First-principles data

At the HSEsol level, a freestanding sheet of Ga4TeSe3 (P2/m, No. 10) (1 layer) shows a computed E_g^dir of 2.389 eV.

According to DFT-PBE, the (0001) facet of iron sesquioxide (Fe2O3) (R-3c, No. 167) (8.9 Å film) (remark: doubtful) has a density of states within about 0.2 eV of the Fermi energy of 0.888 states/eV per atom and a spin polarization around the Fermi energy of -70.54 %.

At the DFT-PBEsol level, SiGeO4 (P1, No. 1) shows an average electronic part of the relative permittivity of 2.247 and a zero-frequency electronic refractive index (directional average) of 1.499.

At the rVV10 level, stannous iodide (SnI2) (R-3m, No. 166) shows a Voigt–Reuss–Hill shear modulus of 7.42 GPa, an isotropic Young's modulus in the Voigt–Reuss–Hill (VRH) scheme of 19.46 GPa, an elastic constant C11 of 28.26 GPa, an elastic constant C12 of 12.30 GPa, an elastic constant C13 of 12.23 GPa and an elastic constant C33 of 24.89 GPa.

According to DFT-PBEsol, the (110) surface of CoCuAl (F-43m) (3.9 Å film) has a specific surface energy of 1.43 J/m2.

According to rev-vdW-DF2, a neutral vacant S site (VS) (site 6 of 7) in Mo3ReS7Te (P3m1, No. 156) (36-atom cell) has a density of states within about 0.4 eV of the Fermi energy of 0.251 states/eV per atom.

At the DFT-PBEsol level, MgZn3O4 (Amm2, No. 38) shows an atomic volume of 12.4 Å³/atom.

According to DFT-r2SCAN, a neutral vacant Mg site (VMg) in MgCuO3 (R-3, No. 148) (40-atom cell) has a net spin magnetisation per cell of 6 μ_B and a largest on-site spin moment of 0.852 μ_B.

According to PBE+D3(BJ), a freestanding sheet of PtPdS4 (P2/m, No. 10) (1 layer) has a computed E_g^dir of 1.270 eV.

At the GW (G0W0 from PBE) level, YAlO3 (R-3) shows a computed band gap of 6.66 eV.

At the DFT-r2SCAN level, the (001) facet of columbium (Nb) (Im-3m, No. 229) (6.6 Å film) (remark: doubtful: it includes the strain energy of another functional's geometry) shows a specific surface energy of 2.70 J/m2. As measured, Nb (Im-3m) has a mean surface energy of 2.1 J/m² (high temperature, near melting point).

According to DFT (LDA), the (10-10) surface of wurtzite InN (P63mc) (12.3 Å film) has a conduction band minimum below the vacuum level of 5.25 eV. Experiment gives InN (P63mc) an electron affinity of 5.8 eV (approximate value).

According to DFT-PBE, the (110) facet of AgO4I (I-42m, No. 121) (14.7 Å film) (remark: doubtful) has a computed band gap of 0.23 eV. In the lab, bulk AgO4I (I41/a) shows an optical gap of 1.69 eV (powder, direct, UV-vis diffuse reflectance).

According to optB88-vdW, the (100) surface of FeB-type HfSi (Pnma) (3.5 Å film) has a work function φ of 3.40 eV.

At the DFT-r2SCAN level, Cs2Pb2I5Br (I4/mmm, No. 139) shows a density of 4.693 g/cm3, an average nearest-neighbor distance of 3.359 Å, a unit-cell edge length a of 8.972 Å, a cell length c of 12.26 Å, an avg. distance from Br to its 2 NNs of 2.971 Å and an avg. distance from I to its 2 NNs of 3.171 Å.

According to PBE0@PBE, pyrite-type zinc diselenide has a computed E_g^dir of 2.505 eV.

According to r2SCAN+D3(BJ)-ATM, the (100) facet of theta-aluminium oxide (C2/m, No. 12) (17.4 Å film) has a specific surface energy of 0.96 J/m2. Measurements on Al2O3 (phase not stated) find a mean surface energy of 0.905 J/m² (polycrystal).

At the SevenNet-0 (machine-learned potential) level, AuCuIn4 (I422, No. 97) shows an atomic volume of 21.9 Å³/atom.

According to DFT-PBEsol, NbNiAl2 (I-4m2) has a ΔE_f of -0.27 eV per atom.

According to DFT-r2SCAN, a freestanding sheet of Hf3ZrSe5S3 has an average nearest-neighbor distance of 2.596 Å, a height difference Δz between the highest and lowest atoms of 3.211 Å, a unit-cell edge length a of 3.729 Å, a unit-cell edge length b of 12.91 Å, an avg. distance from S to its 3 NNs of 2.549 Å and an avg. distance from Se to its 3 NNs of 2.676 Å.

According to DFT-r2SCAN, Hf8Zr4Al3Ga (Fmm2) has a density of states within about 0.4 eV of the Fermi energy of 0.857 states/eV per atom and a ΔH_mix relative to Hf2ZrAl (Pmm2) and Hf2ZrGa (Pmm2) of 0.654 meV/atom.

At the MACE-MPA-0 (machine-learned potential) level, Mg2SnSiO6 (R3, No. 146) shows a bulk modulus of 155 GPa.

According to r2SCAN+D3(BJ), the (001) surface of Sr (Fm-3m) (15.0 Å film) has a work function φ of 2.57 eV. In the lab, Sr (Fm-3m) shows a work function of 2.76 eV.

At the DFT (LDA) level, ScInN2 (P-1, No. 2) shows a computed maximum bandgap in the neighbourhood of the Fermi energy of 1.150 eV and a computed energy gap between occupied and unoccupied states of 1.150 eV.

According to DFT-PBEsol, Si2CGe (Cm) has a density of states within about 0.4 eV of the Fermi energy of 0.131 states/eV per atom.

At the DFT-PBEsol level, neutral Ni on the Al site (NiAl) (next to 8 Al and 4 Ni) in NiAl5 (P2/m, No. 10) (36-atom cell, Al-rich) shows a formation energy E_f of -0.17 eV.

According to Stillinger-Weber (force field), Cd6SeS5 (P31m, No. 157) has a Voigt–Reuss–Hill shear modulus of 39.73 GPa, an isotropic Young's modulus in the Voigt–Reuss–Hill (VRH) scheme of 97.56 GPa, a frequency of the highest optical mode at Γ in the computed cell of 377.9 1/cm, a ΔH_mix relative to CdSe (P63mc) and CdS (P63mc) of 2.066 meV/atom, a Hill-averaged Poisson ratio of 0.228 and a polycrystalline P-wave velocity of 4.748 km/s.

According to DFT-PBEsol, the (010) facet of TiRuO4 (Cmmm, No. 65) (9.9 Å film) has an average nearest-neighbor distance of 1.900 Å, a geometric slab thickness excluding atomic radii of 9.039 Å and a minimum interatomic distance of 1.808 Å.

At the DFT-r2SCAN level, a neutral vacant Ti site (VTi) in H-phase Ti2AlN (32-atom cell, from the pure elements) shows a formation energy E_f of 3.65 eV.

At the PBE+D3 level, the (110) facet of cupric selenide (CuSe) (F-43m, No. 216) (5.7 Å film) shows a computed band gap of 0.00 eV.

At the DFT-PBE level, Zn substituting for Ga in CuAu-ordered Ga2AsSb (P-4m2) (1 in 16) shows a computed energy gap between occupied and unoccupied states of 0.000 eV.

According to DFT-PBE, the (100) facet of AuPS4 (I-4, No. 82) (16.4 Å film) has an average nearest-neighbor distance of 2.122 Å, a geometric slab thickness excluding atomic radii of 15.24 Å and a minimum interatomic distance of 2.061 Å.